Computed values

unpassivated (001) face of β-Mo₂N, ordered monolayer of the thiol C4H10S (R-SH → RS* + ½ H2, R = butyl), 3.69 molecules per nm², 2 per cell by BEEF-vdW on rev-vdW-DF2 geometries (remark: not checked against measurements; r2SCAN+rVV10's magnetism here may be an artefact) → work function of the bare surface 4.06 eV
bare (110) surface of RuO₂, ordered monolayer of the sulfonic acid C6H6O3S (R-SO3H → RSO3* + H*, R = phenyl, H* on a surface anion), 5.1 molecules per nm², 2 per cell by r²SCAN+rVV10 on rev-vdW-DF2 geometries (remark: not checked against measurements; r2SCAN+rVV10's magnetism here may be an artefact) → work function of the bare surface 5.61 eV
bare (110) surface of RuAl, ordered monolayer of the carboxylic acid C8H8O2 (R-COOH → RCOO* + ½ H2, R = benzyl), 3.19 molecules per nm², 2 per cell by optB88-vdW on rev-vdW-DF2 geometries (remark: not checked against measurements; r2SCAN+rVV10's magnetism here may be an artefact; noisy by about 0.05 eV) → work function of the bare surface 4.92 eV
clean Ir(111), ordered monolayer of the phosphonic acid C11H26NO3P (R-PO(OH)2 → RPO3H* + ½ H2, R = 11-aminoundecyl), 4.49 molecules per nm², 2 per cell by optB88-vdW on rev-vdW-DF2 geometries (remark: not checked against measurements; noisy by about 0.05 eV) → work function of the bare surface 5.77 eV
clean Pd(111), ordered monolayer of the amine C4H11N (R-NH2 → RNH2*, R = butyl), 4.36 molecules per nm², 2 per cell by optB88-vdW on rev-vdW-DF2 geometries (remark: not checked against measurements; r2SCAN+rVV10's magnetism here may be an artefact; noisy by about 0.05 eV) → work function of the bare surface 5.57 eV
clean Ni(111), ordered monolayer of the phosphonic acid C12H27O3P (R-PO(OH)2 → RPO3H* + ½ H2, R = dodecyl), 4.81 molecules per nm², 1 per cell by optB88-vdW on rev-vdW-DF2 geometries (remark: not checked against measurements; noisy by about 0.05 eV) → work function of the bare surface 5.39 eV
bare Au(111), ordered monolayer of the phosphonic acid C12H24F3O3P (R-PO(OH)2 → RPO3H* + ½ H2, R = 12,12,12-trifluorododecyl), 4.58 molecules per nm², 1 per cell by optB88-vdW on rev-vdW-DF2 geometries (remark: not checked against measurements; noisy by about 0.05 eV; without the herringbone reconstruction) → work function of the bare surface 5.46 eV
clean Cu(110), ordered monolayer of the phosphonic acid C8H19O3P (R-PO(OH)2 → RPO3H* + ½ H2, R = octyl), 3.72 molecules per nm², 1 per cell by BEEF-vdW on rev-vdW-DF2 geometries (remark: not checked against measurements) → work function of the bare surface 4.66 eV